[GGA-PBEsol] tetragonal Cs2BaZn4Ga4Sb8O32 in No. 81: mass per unit volume = 6.14 g/cc, energy above the lowest-energy combination of other phases = 39 meV atom⁻¹
[r2SCAN meta-GGA] rhombohedral Al32O45 in No. 155: formation energy per atom = -3.18 eV atom⁻¹